{"formula": "indium gallium oxide (amorphous, 1 In per 5 Ga)", "case": "O atom (neighbours Ga at 1.81 Å (which has 4 O), Ga at 1.84 Å (4 O), In at 2.25 Å (6 O)), undefected host, quenched structure no. 8", "xc": "r2SCAN meta-GGA", "remark": "not checked against measurements; a learned potential made the glass", "initial-state O 1s core-level shift (CLS) from the mean O binding energy in the defect-free film [eV]": -0.07}
{"formula": "aluminium nitride (AlN)", "case": "B_Al–Zr_Al complex, defect charge +1, C1 point symmetry", "xc": "RPBE at r2SCAN's lattice", "remark": "the structure may be metastable in r2SCAN; the defect has a further local mode, which wasn't calculated", "average B–N bond length over 3 bonds to the defect B [Å]": 1.650}
{"formula": "Si₂Cl₆ on CH₃O-covered, Si-terminated TaSi₂(101̄2) (CH₃O coverage 6.5 nm⁻²)", "case": "A = 1.53 nm²", "xc": "optB88-vdW//rev-vdW-DF2", "remark": "the same calculation in rev-vdW-DF2 missed its lab check on clean surfaces", "adsorption energy E_ads (negative = bound) [eV]": -0.58, "adsorption energy penalty vs. the clean surface (positive = weaker binding) [eV]": 0.09}
{"formula": "monoclinic ZrO2", "sg": "P21/c", "case": "Nb on Zr's site next to interstitial F, charge -1, spin 1/2, about C1 symmetry, nucleus: Zr with 7 O at 2.05 to 2.30 Å, 3.38 Å from the atom with the most spin", "xc": "r2SCAN on HSE06 geometries", "remark": "not checked against measurements", "⁹¹Zr quadrupole coupling constant CQ [MHz]": -33.9}
{"formula": "reaction Ni(CH2CHCH2)Cp(g) + 2 chd(g) → Ni(s) + 10/3 C6H6(g) + 3 H2(g)", "case": "chd: 1,3-cyclohexadiene", "xc": "optB88-vdW//rev-vdW-DF2", "remark": "this method missed its lab check, putting depositions too far uphill", "reaction energy from total electronic energies [eV]": -1.88, "ΔrG at 200 °C, pi = 1 bar for every gas [eV]": -4.15, "ΔrG at 300 °C, pi = 1 bar for every gas [eV]": -4.51, "ΔrG at 400 °C, pi = 1 bar for every gas [eV]": -4.88}
{"formula": "splitting of surface-bound N₂H₄ into 2 surface-bound NH₂ fragments on the (110) face of molybdenum already carrying 4.5 N(CH₃)₂ per square nanometer", "case": "A = 1.12 nm²", "xc": "harmonic transition-state theory on r2SCAN+rVV10//rev-vdW-DF2", "remark": "the same calculation in rev-vdW-DF2 missed its lab check on clean surfaces' barriers; the barrier may be too high, as the path starts above the reactants' lowest state; the layer rearranges into a higher form than its reference, and a lower one may exist; any barrier to entering the layer is left out", "log10(sr) at 300 °C, with sr the reactive sticking coefficient without blocking by the layer": -5.0}
{"formula": "Sn-alloyed polar Pca2₁ HfO₂ with Sn on 6.25% of cation sites", "case": "(111) thin film, +2% epitaxial strain, one Hf₃₀Sn₂O₆₄ SQS supercell, lowest unconstrained path found for ferroelectric switching of 32 f.u.", "xc": "r2SCAN meta-GGA", "remark": "not checked against measurements", "ferroelectric switching energy barrier [meV per formula unit]": 45.3}
{"formula": "reaction Ru(dmbd)(CO)₃* → Ru(CO)₃* + dmbd* on Ru(101̄5) precovered with 5.9 NH per nm²", "case": "1.69 nm² cell, dmbd: 2,3-dimethylbutadiene", "xc": "RPBE//rev-vdW-DF2", "remark": "the layer rearranges into a higher form than its reference, and a lower one may exist; the search may have missed a lower arrangement of the layer", "apparent activation energy relative to the gas-phase reactant [eV]": 0.22}
{"formula": "borophosphosilicate glass with a 3:2:14 molar ratio of boron to phosphorus to silicon (model composition Si₂₈B₆P₄O₇₅)", "case": "reaction P=O + H2 → P(H)-OH of one molecule with one P=O bond, at one 1.46 Å bond picked for a low transition state, with the attacked P bonded to O at 1.46, O at 1.55, O at 1.57 and O at 1.57 Å, and the double bond's O to 1 P", "xc": "r2SCAN on r2SCAN+rVV10 geometries", "remark": "the same calculation in r2SCAN+rVV10 missed its lab check on reaction energies; the glass is a bond-switching model", "energy of reaction from the separated gas molecule and glass, negative when energetically favored [eV]": 1.14}
{"formula": "wurtzite polymorph of Zn₀.₆₇Mg₀.₃₃O with Se substituting for 4.17 of every 100 anions", "case": "zero pressure, one Zn₃₂Mg₁₆O₄₆Se₂ SQS", "xc": "DFT-LDA", "remark": "not checked against measurements", "squared thickness-mode coupling factor k_t² [%]": 12.6}
{"formula": "gas-phase dissociation AsH(NEt2)2 → As(NEt2)2 + H", "xc": "PBE0-D3(BJ)//ωB97X-D3(BJ)", "remark": "not checked against measurements", "D_0 [eV]": 2.71}
{"formula": "indium monophosphide (InP)", "sg": "F4̄3m", "case": "ordered alloy with Si on 1 of 8 P sites, F4̄3m In₈P₇Si cell, zero net charge, (111)[112̄] shear deformation with all other strains free to relax", "xc": "r2SCAN meta-GGA", "remark": "not checked against measurements; earlier instabilities weren't tested", "ideal shear strength (first maximum of the true stress) [GPa]": 4.45, "engineering shear strain at peak shear stress [%]": 38.5, "Δτ_ideal/τ_ideal(pure host) [%]": -6.4}
{"formula": "gas-phase formation of CrO₂ClI and HCl from CrO₂Cl₂ and HI by protonolysis", "xc": "transition-state theory with Eckart tunneling on ωB97M-V//ωB97X-D3(BJ)", "remark": "this method missed its lab check on rates", "common logarithm of the limiting high-pressure reaction probability per collision at 100 °C": -15.7, "common logarithm of the limiting high-pressure reaction probability per collision at 200 °C": -13.2, "common logarithm of the limiting high-pressure reaction probability per collision at 300 °C": -11.5, "common logarithm of the limiting high-pressure reaction probability per collision at 400 °C": -10.3}
{"formula": "hafnium zirconate (HfZrO₄)", "sg": "Pc", "case": "point defect Rh_Hf, spin state with total moment 0 μB for defect charge -1 and 1 μB for defect charge -2", "xc": "DD-r2SCAN + one-dimensional multiphonon theory with HSE06 coupling", "remark": "a lower electronic state was found; from an extrapolated curve; depends on where the coupling is taken; such values missed their lab check badly, and real capture can be far faster", "direct multiphonon electron capture cross-section at 300 K, charge state -1 [cm²]": 2.1e-18}
{"formula": "α-Al₂O₃(0001) hydroxylated to 15.3 bridging OH/nm²", "case": "reaction O-H* + O-Al(OH)2* → (O)2Al(OH)* + H2O (condensation; following O-H* + AlMe3 → O-AlMe2* + CH4 and then O-AlMe2* + H2O → O-AlMe(OH)* + CH4 and then O-AlMe(OH)* + H2O → O-Al(OH)2* + CH4; the grafted Al is bonded to one O and one OH of the surface), simulation cell of area 1.37 nm²", "xc": "r2SCAN+rVV10", "newly formed Al–O bond distance in the final state [Å]": 1.74}
{"formula": "clean h-La₂O₃(0001) surface", "case": "ordered monolayer of the carboxylic acid C9H18O2 (R-COOH → RCOO* + H*, R = octyl, H* on a surface anion)", "xc": "rev-vdW-DF2", "remark": "this kind of calculation missed its lab check; at one density or more, includes a rearrangement of the surface", "surface density that minimises the energy per adsorbed molecule (2.99, 3.74 and 4.99 compared) [molecules/nm²]": 3.74}